First-principles data

[r2SCAN + T-matrix and Boltzmann transport] monoclinic HfO2 (space group P21/c), Sn on Hf's site, neutral, 1e20 defects/cm³, averaged over directions (remark: this method missed its lab check; the host's anharmonic force constants fit less well than usual): lattice thermal conductivity at 300 K with defect scattering from the mass difference only = 12.8 W/m-K, κ_lat at 300 K with the defect modeled as a pure force-constant perturbation = 12.4 W/m-K
[ωB97M-V//ωB97X-D3(BJ)] protolytic elimination of CH4 from Al(CH3)2Cl + N2H4 to form Al(NH2NH)(CH3)Cl in the gas phase: heat of reaction ΔH at 298 K = -103.1 kJ mol⁻¹, Gibbs free energy of reaction at 100 °C and 1 bar = -90.2 kJ mol⁻¹, Gibbs free energy of reaction at 200 °C and 1 bar = -87.3 kJ mol⁻¹, Gibbs free energy of reaction at 300 °C and 1 bar = -84.4 kJ mol⁻¹, Gibbs free energy of reaction at 400 °C and 1 bar = -81.5 kJ mol⁻¹
[r2SCAN meta-GGA] wurtzite GaN with Mg on 8.33% of the cation sites and Si on 8.33% of the cation sites, stress-free, one quasi-random Ga40Mg4Si4N48 cell, lowest unconstrained path found for polarization reversal in 48 formula units (remark: not checked against measurements): polarization switching barrier = 101.0 meV per formula unit
[r2SCAN+rVV10] one In atom on freestanding single-layer h-BN with an isolated N monovacancy, at the transition state for passing through: z coordinate relative to the sheet's mid-plane = -0.26 angstrom, QB(In) = 0.92 e, Hirshfeld spin moment of In = 0.00 Bohr magnetons, total spin magnetic moment = 0 Bohr magnetons, minimum In–N distance = 2.04 angstrom, minimum In–B distance = 2.13 angstrom
[r2SCAN-D4//ωB97X-D3(BJ)] dissociation of NbF5(CO) into NbF4(CO) and F in the gas phase (remark: not checked against measurements): 0 K bond dissociation energy = 5.32 eV
[RPBE//rev-vdW-DF2] SiHN(C(CH3)(NCH(CH3)2))(CH(CH3)2) on Co(0001) (remark: the same calculation in rev-vdW-DF2 missed its lab check): formation energy (gas-phase reference states: CH4, NH3, SiH4, H2) = 8.14 eV
[RPBE on rescaled r2SCAN geometries] Cu (space group Fm-3m), Ti-S pair (Ti on Cu's site and S on Cu's site), 108-site supercell (remark: not checked against measurements; only an order of magnitude, with no vibrational entropy): log₁₀ Keq for the pairing reaction X + Y ⇌ XY at 100 °C (dilute limit, concentrations normalized per host atom) = 6.0, log₁₀ Keq for the pairing reaction X + Y ⇌ XY at 400 °C (dilute limit, concentrations normalized per host atom) = 3.8
[r2SCAN-D4//ωB97X-D3(BJ)] homogeneous gas reaction in which Al(CH3)2Cl and AlH3 swap ligands to yield AlH(CH3)Cl and AlH2(CH3) (remark: not checked against measurements): heat of reaction ΔH at 298 K = 3.6 kJ mol⁻¹
[r2SCAN+rVV10] otherwise H-covered Si(110), band of the rock of AsH2 bonded to Si (mixed with the bend of SiH bonded to three Si; one mode per cell) at the reacting site after the step AsH3(g) → AsH2* + H* (at two bonded surface atoms (bare Si and bare Si)), 1.3 nm² cell (remark: not checked against measurements; this method's intensities are noisy on Si and Ge, and weak ones by twofold or more; the product may have lower forms): per-cell infrared absorption intensity for light polarized normal to the surface = 0.0 km/mol
[r2SCAN+SOC] Nb3AsTe3 (space group P63/m), r2SCAN structure: ballistic conductance per unit area across the (0001) plane = 0.204 ×10¹⁵ S/m², ballistic conductance per unit area across the (10-10) plane = 0.0933 ×10¹⁵ S/m², ballistic conductance per unit area across the (11-20) plane = 0.0927 ×10¹⁵ S/m², ballistic conductance per unit area across the (10-11) plane = 0.193 ×10¹⁵ S/m²
[r2SCAN+rVV10 with its own Born charges and ε∞] TiO2 with a rutile-type crystal structure, (110) film strained 25% of the way to the lattice of RhO2, space group Ima2, the ideal rutile cell's axes a ≤ b, single domain at 0 K and fixed strain (remark: this method missed its lab check; its symmetry isn't settled; undoped rutile TiO2 comes out much too soft): static κ along the a axis = 315, static dielectric constant along b = 315, static relative permittivity along the c axis = 800
[rev-vdW-DF2] pristine Ru(0001), band of the antisymmetric deformation of CH3 bonded to N (mixed with the umbrella of CH3 bonded to N; the higher in wavenumber of 2 such; 2 modes per cell) at the reacting site before the step NMe2* + H* → HNMe2 (earlier: HNMe2 dissociates at a bond to H), 1.0 nm² cell (remark: such values missed their lab check in r2SCAN+rVV10): intensity-weighted ⟨ν̃_harm⟩ = 1438 1/cm
[r2SCAN meta-GGA] NiSi (space group Pnma), freestanding nanowire (growth direction [100], diameter 0.64 nm), 14 atoms per repeat, as Ni7Si7 (remark: this method missed its lab check on elements' work functions; partly reconstructed from the ideal cut; magnetic here, unlike the bulk, perhaps spuriously): work function = 4.72 eV
[B3LYP-D4/C-PCM] first intermediate in the aqueous cleavage of the Si-Si bond of SiH2(OH)-SiH2CH3 (a cluster model of carbon-doped silicon) by F⁻, 3 further explicit waters, etchant at 1 mol/L, associative path; at this point: adduct: internuclear distance of the scissile Si–Si bond to the leaving group = 2.357 angstrom, new Si–F bond length = 1.899 angstrom, angle of the new bond relative to the bond to the leaving group = 85 deg
[scalar-relativistic PBE0] potassium–copper neutral-atom pair in isolation, lowest electronic state found, relative to the separate atoms (remark: not checked against measurements): two-body interaction energy at 0.5 Å separation = 1047.8 eV, two-body interaction energy at 0.6 Å separation = 556.0 eV, two-body interaction energy at 0.7 Å separation = 306.4 eV, two-body interaction energy at 0.8 Å separation = 180.3 eV, two-body interaction energy at 0.9 Å separation = 112.0 eV, two-body interaction energy at 1 Å separation = 71.67 eV
[HSE06 hybrid DFT] bcc Ta (remark: not checked against measurements): ballistic conductance per unit area across the (001) plane = 1.72 ×10¹⁵ S/m², ballistic conductance per unit area across the (110) plane = 1.65 ×10¹⁵ S/m², ballistic conductance per unit area across the (111) plane = 1.66 ×10¹⁵ S/m², mean ballistic G/A, averaged over all planes = 1.68 ×10¹⁵ S/m²